Simulation summary

compound & space group & system & observed & functional & calculated minimum direct energy gap [eV] \\
\hline
cooperite (PtS) & - & (101) surface, film thickness 18.3 Å & PtS (tetragonal, B17, P42/mmc): band gap 0.64 eV (polycrystal, thermal gap, p-type) & PBE0@PBE & 2.107 \\
3R-MoS2 & R3m & sheet, 3 layers & - & HSE06 & 2.243 \\